formula & symmetry & system & functional & remark & result \\
\hline
rhombohedral Cu1 Rh2 Sc4 Zn1 (10$\bar{1}$0) surface & R$\bar{3}$m, No. 166 & 5.3 Å thick & WC & doubtful: it includes the strain energy of another functional's geometry & specific surface energy 1.80 J/m^2 \\
monoclinic As2 Ba1 O8 V1 (100) surface & C2/m, No. 12 & 4.1 Å thick & vdW-DF2 & doubtful: it includes the strain energy of another functional's geometry & specific surface energy 1.03 J/m^2 \\
Ti3SiO8 & Cm & neutral O vacancy (site 3 of 8), 36-atom cell & PBEsol+DMFT & - & maximum long-time d-shell magnetic moment in the paramagnetic phase 0.937 Bohr magnetons; maximum short-time (τ = 0) d-shell moment 1.422 Bohr magnetons \\
Cu3Au-type Pt$_3$In & - & tin dopant on a platinum site (Sn$_{\mathrm{Pt}}$), substitution level 1/24 & optB88-vdW & doubtful: it includes the strain energy of another functional's geometry & ΔE$_{sub}$ -0.51 eV \\
β-UCdO$_4$ (010) surface & - & 10.6 Å thick & HSEsol & - & computed minimum direct energy gap 3.797 eV \\
tetragonal Ag1 O2 Sr1 & P4/mmm, No. 123 & - & r²SCAN & - & bulk modulus K 106 GPa \\
rhombohedral Al2 Ca1 Pt1 (11$\bar{2}$0) surface & R3m, No. 160 & 6.5 Å thick & HSE06 & doubtful: it includes the strain energy of another functional's geometry & specific surface energy 1.22 J/m^2 \\
orthorhombic Ag1 Au3 Pd4 Pt1 & Imm2, No. 44 & - & PBEsol & - & computed energy band gap 0.00 eV \\
trigonal C2 Ge4 Si5 Sn1 & P3m1, No. 156 & - & r2SCAN+SOC & - & average DOS within approximately ±0.4 eV of the Fermi level 0.071 states/eV per atom \\
monoclinic Ge3 Si5 Sn8 & Pm, No. 6 & arsenic dopant on a silicon site (As$_{\mathrm{Si}}$) (site 3 of 5), substitution level 1/10 & HSE12s & - & average DOS within approximately ±0.4 eV of the Fermi level 0.112 states/eV per atom \\
MgTlF$_3$ fluoroperovskite & - & cadmium dopant on a thallium site (Cd$_{\mathrm{Tl}}$), substitution level 1/8 & r2SCAN0 & - & computed maximum bandgap in the neighbourhood of the Fermi energy 2.370 eV; computed HOMO-LUMO gap 2.369 eV; cell spin magnetic moment 1 Bohr magnetons; maximum site-projected spin moment 0.531 Bohr magnetons \\
cubic Al4 La3 O12 Sc1 & Im$\bar{3}$m, No. 229 & - & r²SCAN & - & enthalpy of formation -3.55 eV atom⁻¹ \\
tetragonal Co3 Fe5 (100) surface & I4/mmm, No. 139 & 4.0 Å thick & HSE06 & - & average DOS within approximately ±0.2 eV of the Fermi level 0.245 states/eV per atom; maximum site-projected spin moment 3.282 Bohr magnetons \\
BiSO3F & P21/m & - & HSE06 & doubtful: it includes the strain energy of another functional's geometry & enthalpy of formation -1.46 eV atom⁻¹ \\
epsilon-tricobalt nitride & - & - & r²SCAN & - & average DOS within approximately ±0.4 eV of the Fermi level 0.999 states/eV per atom; spin polarisation near the Fermi level -66.66 %; maximum site-projected spin moment 1.313 Bohr magnetons \\
triclinic C12 Mg7 Re1 & P1, No. 1 & intermediate defect pair & r²SCAN & doubtful & defect–defect interaction energy (negative if attractive) -0.523 eV \\
trigonal Nb3 Pt2 Ti4 & P$\bar{3}$m1, No. 164 & - & r²SCAN & - & lattice parameter a 4.450 Å; unit cell dimension c 8.497 Å \\
trigonal In1 Sc1 Zn1 & P31m, No. 157 & - & optPBE-vdW & - & average DOS within approximately ±0.4 eV of the Fermi level 0.652 states/eV per atom \\
monoclinic Hf4 S10 Sn1 & C2/m, No. 12 & 2D form, 2 ML & r2SCAN+D3(BJ) & - & average electron effective mass 0.44 m0 \\
monoclinic Hf3 S5 Se5 Zr2 & Cm, No. 8 & 2D form, 1-layer slab & TASK & - & electron affinity χ 4.75 eV \\
monoclinic Ba3 In7 Mg2 & C2/m, No. 12 & neutral indium vacancy (V$_{\mathrm{In}}$) (7-fold site), 36 atoms/cell & vdW-DF & - & average DOS within approximately ±0.4 eV of the Fermi level 0.475 states/eV per atom \\
monoclinic O7 Si2 Ti1 Y1 & C2, No. 5 & - & MACE-MPA-0 (machine-learned potential) & - & bulk modulus K 125 GPa \\
monoclinic Cu5 Pt1 (001) surface & P2/m, No. 10 & 18.7 Å thick & PET-OMAD-S (machine-learned potential) & - & specific surface energy 1.77 J/m^2 \\
NaPb2O6I & P21/c & P substituting for O (site 1 of 3), 1 in 24 & PBEsol & - & ΔE$_{sub}$ 4.64 eV \\